DFT results

- cubic TaNb3Ru12 (Im-3m): LDA (remark: doubtful: it includes the strain energy of another functional's geometry) heat of formation -0.1 eV per atom
- hexagonal LaAg3Zn2 (P63/mmc): r2SCAN heat of formation -0.2 eV per atom
- monoclinic Ti2Co3IrPt2 (C2/m): PBEsol heat of formation -0.5 eV per atom
- orthorhombic Mo3GeSi5 (Imm2): r2SCAN+SOC (remark: doubtful: it includes the strain energy of another functional's geometry) heat of formation -0.4 eV per atom
- FeRh2Sn (I4/mmm): SevenNet-0 (machine-learned potential) heat of formation -0.3 eV per atom
- Ta8HfVB12 (C2/m): PBEsol heat of formation -0.9 eV per atom
- Cu5GaAl2 (I4/mmm): r2SCAN+SOC (remark: doubtful: it includes the strain energy of another functional's geometry) heat of formation -0.2 eV per atom
- triclinic Ag4Ga4TeSSe6 (P1): LDA (remark: doubtful: it includes the strain energy of another functional's geometry) heat of formation -0.3 eV per atom
- Rb2NiH4 (I4/mmm): LDA (remark: doubtful: it includes the strain energy of another functional's geometry) heat of formation -0.3 eV per atom
- hexagonal Zr4SiC2P (P-6m2): PBEsol heat of formation -1.0 eV per atom
- hexagonal Ti6ZnTe2 (P-62m): optB86b-vdW (remark: doubtful: it includes the strain energy of another functional's geometry) heat of formation -0.4 eV per atom
- tetragonal CaRuSn (P4/nmm): HSE06 (remark: doubtful: it includes the strain energy of another functional's geometry) heat of formation -0.5 eV per atom
- orthorhombic V2Fe3Pt3 (C222): optB88-vdW (remark: doubtful: it includes the strain energy of another functional's geometry) heat of formation -0.3 eV per atom
- rhombohedral CoRh2SeS3 (R-3m): r2SCAN heat of formation -0.5 eV per atom
- Nb3B4 (Immm): BEEF-vdW (remark: doubtful: it includes the strain energy of another functional's geometry) heat of formation -0.8 eV per atom
- cubic Ba6SnGeO2 (Fm-3m): MACE-MPA-0 (machine-learned potential) heat of formation -1.4 eV per atom
- tetragonal Sr2Pd4CuGa3 (P-4m2): MS-B86bl heat of formation -0.6 eV per atom
- orthorhombic SnGeTe2 (Pmc21), two-dimensional structure, number of layers: 1: r2SCAN+rVV10 heat of formation 0.0 eV per atom
- monoclinic W2S3Te (C2/m): rev-vdW-DF2 heat of formation -0.7 eV per atom
- tetragonal BaGeAs2 (I-42d): HSE06 heat of formation -0.7 eV per atom
- monoclinic Pb2MgGeSe2S2 (C2): r2SCAN heat of formation -0.7 eV per atom
- β-Cu2V2O7: HSE06 (remark: not the ground state) heat of formation -1.8 eV per atom
- Mn3Cr2Fe3Co3Si5 (R3m): r2SCAN (remark: doubtful) heat of formation -0.3 eV per atom
- monoclinic Co2PtNi2 (C2/m): PET-OMat-S (machine-learned potential) heat of formation -0.1 eV per atom